Calculations on double perovskite Sr₂CrOsO₆ in R3̄ with r²SCAN yield a stabilisation energy of the lowest-energy order found (collinear or non-collinear) with respect to the candidate's own magnetic order of 0.0 meV per magnetic atom, an energy lowering due to spin noncollinearity with the structure frozen of 0.0 meV per magnetic atom, an energy gain of noncollinear order over the lowest collinear state of 0.0 meV per magnetic atom, an energy lowering from the most stable planar or collinear to a non-coplanar spin structure of 0.0 meV per magnetic atom, an energy of the FM state above the lowest magnetic order (collinear or noncollinear) of 270 meV per magnetic atom and a μ₀M (noncollinearity allowed) of 0.00 T.